- Si3Ge (P-4m2) doped with manganese to 7.5×10²⁰ cm⁻³ (2.08% of the silicon sites), ordered alloy, periodic neutral dopants, site beside 2 Si and 2 Ge, undoped r2SCAN lattice, site symmetry mm2, no SOC: LAK on r2SCAN geometries (remark: not checked against measurements; another form is close in energy, and other methods may prefer it; its carriers are neither clearly free nor bound; the valence band edge is ill-defined) band center of the minority-spin Mn d impurity band in the conduction band relative to E_VBM 1.83 eV, E − EV at the bottom of the minority-spin Mn d conduction-band level 1.21 eV, E_top of the minority-spin Mn d conduction-band level − E_VBM 2.75 eV, minority-spin Mn d-level occupancy in the CB 0.0 %, percentage of the minority-spin Mn d level in the conduction band residing on the Mn atom 46 %